First-principles data

Within r²SCAN+rVV10, the etch step (*O)3SiF + F(g) → (*O)2SiF2 + *O• (F• breaking the Si-O back bond, from the Si side) on α-cristobalite SiO₂(101) with 4.9 F atoms per nm² (1.63 nm² surface cell) is found to have a ZPE correction to the activation energy from the adsorbed state of -0.01 eV, a ΔZPE‡ (separated reactants → TS) of 0.01 eV, a ZPVE correction to the adsorption energy before reaction of 0.02 eV and a ΔE_ZPE for the reaction, from isolated reactants to product of 0.01 eV.

Within r²SCAN+rVV10, the etch step (*Si)2SiF2 + HCl(g) → (*Si)SiClF2 + *SiH (HCl breaking the Si-Si back bond; once the site has reacted with 1 F2) on Si(100)(2×1) with two F atoms per dimer (one on each Si) (1.18 nm² surface cell) is found to have a zero-point energy correction to the barrier relative to the adsorbed reactant of -0.10 eV, a zero-point correction to the barrier measured from the separated reactants of -0.07 eV, a change in zero-point energy upon adsorption, before reaction of 0.04 eV and a ΔZPE_rxn (separated reactants → product) of 0.07 eV.

The reaction SiH2Cl2(g) → SiH2Cl* + Cl* (dissociative adsorption) at the two atoms of one dimer (bare Si and bare Si) on otherwise H-covered Si(001)-2×1, with one Ge atom in the nearest like top site that isn't bonded to the site (2.36 nm² cell) was studied in r²SCAN+rVV10, where its ZPE correction to the activation barrier, relative to the adsorbed state equals -0.01 eV, its difference in zero-point energy between the transition state and the separated reactants equals 0.00 eV, its change in zero-point energy on adsorption, before reaction equals 0.01 eV and its change in zero-point energy from the separated reactants to the product equals 0.02 eV.